DFT results

compound	symmetry	system	method	remark	result
free-standing (10-10) film of 3 cation layers cut from hexagonal (P-3m1) La2O3	-	indices defined for lattice constants 3.9, 3.9, 6.1 Å, nothing adsorbed	r²SCAN+rVV10	not checked against measurements	surface stress component parallel to the 3.93 Å lattice vector (positive = tensile) 3.14 N/m; surface stress component perpendicular to the 3.93 Å axis (positive in tension) -1.09 N/m; surface shear stress magnitude along the 3.93 Å cell vector 0.37 N/m
orthorhombic LuPtGe	Pnma	r²SCAN meta-GGA geometry, axes labelled c, a, b from longest to shortest	r²SCAN + Boltzmann transport with a constant mean free path	not checked against measurements	Δρ_⊥/ρ_0 (orbital, averaged over three axes, Bλ = 100 T·nm) 2.2 %; Δρ_⊥/ρ_0 (orbital, averaged over three axes, Bλ = 1000 T·nm) 47 %; longitudinal orbital MR (three-axis average, field × mean free path = 100 T nm) 1.3 %; longitudinal orbital MR (three-axis average, field × mean free path = 1000 T nm) 24 %
gas-phase dissociative ionization e⁻ + Se(NEtMe)(OH) → Se(NEtMe) + OH⁺ + 2 e⁻	-	-	ωB97M-V//ωB97X-D3(BJ)	not checked against measurements	thermochemical threshold at 0 K 15.55 eV
Na–Zn pair (neutral atoms, isolated)	-	lowest electronic state found, unrestricted calculation	scalar-relativistic r²SCAN	-	number of excess majority-spin electrons at a distance of 0.45 Å 1; number of excess majority-spin electrons at a distance of 0.5 Å 3; number of excess majority-spin electrons at a distance of 0.6 Å 3; number of excess majority-spin electrons at a distance of 0.7 Å 3; number of excess majority-spin electrons at a distance of 0.8 Å 3; number of excess majority-spin electrons at a distance of 0.9 Å 1